Computed values

crystal  symmetry  system  method  remark  result
iridium monosilicide (IrSi)  Pnma, orthorhombic  substitutional niobium on the iridium site (Nb_Ir)  r²SCAN  not checked against measurements  dissolution energy of Nb with elemental bulk Nb and Ir as reference states 0.85 eV
TiSi  Pnma  Li on Ti's site  r²SCAN  not checked against measurements  dissolution energy of Li with elemental bulk Li and Ti as reference states 2.13 eV
tungsten mononitride (WN)  Pm-3m, cubic  boron interstitial defect (B_i), most stable site, B next to 6 W, B taken from α-rhombohedral B  r²SCAN+rVV10 on rescaled r²SCAN geometries  not checked against measurements  heat of solution without zero-point correction -0.29 eV
dinickel silicide (Ni2Si)  Pnma, orthorhombic  substitutional sodium on the silicon site (Na_Si), rich limits set by the pure elements or spontaneous vacancies, ignoring other compounds  r²SCAN  not checked against measurements  solution energy of Na under Ni-rich conditions, relative to bulk Na 1.48 eV; solution energy of Na under Si-rich conditions, relative to bulk Na 3.07 eV
molybdenum mononitride (MoN)  Pnma, orthorhombic  substitutional zinc on the nitrogen site (Zn_N), rich limits set by the pure elements or spontaneous vacancies, ignoring other compounds  RPBE on r²SCAN geometries  not checked against measurements; the perfect host can distort, which makes this less sure  solution energy of Zn under Mo-rich conditions, relative to bulk Zn 4.24 eV; solution energy of Zn under N-rich conditions, relative to bulk Zn 4.68 eV
TiTaN2 (titanium tantalum nitride)  I41/amd, tetragonal  substitutional rhodium on the tantalum site (Rh_Ta), an ordered alloy  optB86b-vdW on r²SCAN geometries  not checked against measurements  dissolution energy of Rh with elemental bulk Rh and Ta as reference states 3.36 eV
added Rh atom in a-La2Si2O7  -  charge +1, Fermi level at mid-gap, mean over cells' lowest sites  HSE06 on r²SCAN geometries  not checked against measurements; a learned potential made the glass; the glass settled further in some cells  dissolution energy with respect to a free Rh atom -2.88 eV
an extra Ag atom in hydrogenated amorphous silicon nitride (SiN:H) with 20% H  -  charge -1, Fermi level at mid-gap, mean over cells' lowest sites  r²SCAN+rVV10 on r²SCAN geometries  not checked against measurements; the glass is a bond-switching model  E_sol (ref. bulk Ag) 1.77 eV; dissolution energy with respect to a free Ag atom -1.40 eV